Calculated properties

CsEuF₃ (space group Pm3̄m) was studied in DFT-PBE, where its largest site-resolved magnetic moment equals 6.67 μ_B, its magnetic polarization J equals 0.72 T, its absolute value of the spin polarization at EF equals 91 % and its energy of the lowest non-ferromagnetic order relative to the ferromagnetic state equals 2 meV per magnetic atom. Within r2SCAN+U, MnOF (space group Pnma) is found to have a calculated band gap of 1.35 eV. monazite-type CaSO4 (space group P21/c) was studied in G0W0 with the Bethe-Salpeter equation (from r2SCAN), where its calculated G0W0+BSE optical gap equals 8.87 eV, its lowest direct exciton energy (G0W0+BSE) equals 8.87 eV and its calculated exciton binding energy Eb accounted for in the optical band gap equals 0.89 eV. Within DFT-HSE06, Tl₄SnSe₃S (space group Cc) is found to have a calculated lowest direct bandgap of 1.92 eV. Ca₆MgHg₂ (space group I4/mcm) was studied in DFT-r2SCAN, where its total magnetic moment per atom equals 0.00 μB per atom. Within DFT-r2SCAN, Eu₂InN (space group R3̄m) is found to have a total magnetic moment per atom of 3.53 μB per atom. Within r2SCAN+rVV10, LiTiP₂Se₆ (space group R3) is found to have a crystallographic density Dx of 4.24 g/cc and a crystal binding energy relative to isolated atoms of 3.67 eV per atom. TbAuGe (space group P6₃mc) was studied in DFT-r2SCAN, where its modulus of rigidity equals 50 GPa and its elastic modulus (E) equals 129 GPa. MnVF8 (space group C2/m) was studied in r2SCAN+U (remark: the magnetic order is undecided), where its total magnetic moment per atom equals 0.40 μB per atom. Ca₃N₂ (space group P3̄m1) was studied in DFT-r2SCAN, where its crystallographic density Dx equals 2.87 g/cc, its decomposition energy (negative if stable) equals 87 meV per atom and its crystal binding energy relative to isolated atoms equals 4.03 eV per atom. In the lab, Ca3N2 (γ, orthorhombic) shows a density of 2.73 g/cm³ (theoretical (X-ray) density). Within DFT-r2SCAN, Np₂Rh₂In (space group P4/mbm) is found to have a volume of 21.4 Å³/atom. BaCrO₃ (space group P6₃/mmc) was studied in DFT-r2SCAN, where its volume equals 13.7 Å³/atom. NbMoH2 (space group P-6m2) was studied in DFT-r2SCAN, where its total magnetic moment per atom equals 0.00 μB per atom. Cs2BiInCl6 (space group Fm-3m) was studied in HSEsol, where its formation enthalpy equals -1.49 eV per atom. V₅Mo₃CrSn (space group Cm) was studied in DFT-PBE, where its crystallographic density Dx equals 8.12 g/cc, its decomposition energy (negative if stable) equals 20 meV per atom, its crystal binding energy relative to isolated atoms equals 5.38 eV per atom and its N(EF) equals 0.82 per eV per atom. Within r2SCAN+rVV10, Fr₂CsScCl₆ (space group P2₁/c) is found to have a total magnetic moment per atom of 0.00 μB per atom.